Simulation summary

compound; space group; system; functional; remark; result
hexagonal SmZnTl; P6₃/mmc; (11-24) surface plane, SmZnTl termination above SmZnTl; r2SCAN; -; "outward displacement of the outermost Zn atoms relative to the slab centre -0.36 angstrom; outward displacement of the outermost Tl atoms relative to the slab centre -0.05 angstrom; outward displacement of the outermost Sm atoms relative to the slab centre -0.13 angstrom"
tetragonal ordered CuIn₀.₅Al₀.₅S₂; I-4; (110) surface plane, CuInS₂ termination above S, from the bulk band edges; HSE06; -; conduction band minimum below the vacuum level 3.99 eV
ferroelectric orthorhombic zirconia; -; substitutional Ni impurity at the Zr site, optimal growth conditions for forming the defect; r2SCAN with HSE06 band edges; further charges may be stable; defect formation enthalpy with the Fermi energy at midgap 0.68 eV
orthorhombic Si₂N₂O (disilicon dinitride oxide); Cmc2₁; oxygen divacancy; HSE06; "v_O–v_O(+4) may not be converged; shallow levels aren't counted"; highest thermodynamically stable charge state 4 e
rhombohedral In₆MoO₁₂; R-3; substitutional C impurity at the O site, 18f site, fractional coordinates 0.02, 0.18, 0.88; r2SCAN with HSE06 band edges; -; "transition level ε(4+/3+) measured from the VBM 2.84 eV; transition level ε(4+/3+) measured down from the CBM 0.83 eV"
orthorhombic Nb₂PS₁₀; P2₁2₁2; neutral S vacancy, 4c position, (x, y, z) = (0.2, 0.39, 0.42), sulfur-rich environment; r2SCAN+rVV10; -; defect formation energy 0.81 eV
hexagonal V₁₂Al₃C₈; P6₃/mcm; Cu as a dilute alloying solute; r2SCAN; "it replaces Al; with a chemical potential of -0.76 eV for the replaced atom"; solution energy relative to the elemental solute 0.26 eV
cubic Cu₂O (cuprous oxide); Pn-3m; substitutional Cl impurity at the O site paired with a H interstitial; r2SCAN; -; "pair binding energy ((Cl_O–Hᵢ)⁺ from Cl_O⁺ + Hᵢ⁰, positive if bound) 1.00 eV; pair binding energy ((Cl_O–Hᵢ)⁰ from Cl_O⁰ + Hᵢ⁰, positive if bound) 1.14 eV"